When Cs1 I1 (Pm-3m) (fixed TlI cell) is calculated with PET-MAD-S 1.6 (machine-learned potential), the Voigt–Reuss–Hill shear modulus is 16.90 GPa, the isotropic Young's modulus in the Voigt–Reuss–Hill (VRH) scheme is 43.50 GPa, the elastic constant C11 is 48.01 GPa, the elastic constant C12 is 27.04 GPa, the elastic constant C44 is 23.27 GPa and the polycrystalline Poisson's ratio ν (Hill average) is 0.287. Measurements on unstrained Cs1 I1 (CsCl type, Pm-3m) find a shear modulus of 7.37 GPa (286 K, Hill average from single-crystal constants, ultrasonic pulse). Measurements on unstrained Cs1 I1 (cubic, Pm-3m) find a Young's modulus of 18 GPa (polycrystal, 293 K) and a Poisson's ratio of 0.27 (293 K, polycrystal average from single-crystal data).

When Bi1 K1 O6 Sn2 (Fm-3m) is calculated with MACE-MPA-0 (machine-learned potential), the Voigt–Reuss–Hill shear modulus is 82.51 GPa, the isotropic Young's modulus in the Voigt–Reuss–Hill (VRH) scheme is 211.7 GPa, the elastic constant C11 is 290.8 GPa, the elastic constant C12 is 98.51 GPa, the elastic constant C44 is 74.48 GPa and the polycrystalline Poisson's ratio ν (Hill average) is 0.283.

We ran SevenNet-0 (machine-learned potential) on CsInPb2F6 (R3) and found that its Voigt–Reuss–Hill shear modulus is 5.83 GPa, its isotropic Young's modulus in the Voigt–Reuss–Hill (VRH) scheme is 15.66 GPa, its elastic constant C11 is 33.98 GPa, its elastic constant C12 is 24.91 GPa, its elastic constant C13 is 11.48 GPa and its elastic constant C33 is 14.00 GPa.

When rutile MnF₂ (P4₂/mnm) is calculated with CHGNet 0.3.0 (machine-learned potential), the Voigt–Reuss–Hill shear modulus is 23.63 GPa, the isotropic Young's modulus in the Voigt–Reuss–Hill (VRH) scheme is 62.73 GPa, the polycrystalline Poisson's ratio ν (Hill average) is 0.327, the vL (polycrystal) is 4.957 km/s, the vt (polycrystal) is 2.511 km/s and the elastic-constant Debye temperature TD is 350.0 K. In the lab, it shows a shear modulus of 30.84 GPa (rutile, 298 K, Hill average from single-crystal elastic constants, resonance), a Poisson's ratio of 0.346 (rutile, 298 K, Hill average from single-crystal elastic constants, ultrasonic pulse), a longitudinal speed of sound of 5.742 km/s (rutile, 293 K, Hill average of single-crystal constants, pulse ultrasonic), a transverse speed of sound of 2.841 km/s (rutile, 300 K, Hill average of single-crystal constants, pulse ultrasonic) and a Debye temperature of 397.6 K (rutile, 298 K, from elastic constants, from Hill average sound velocities at room temperature, resonance).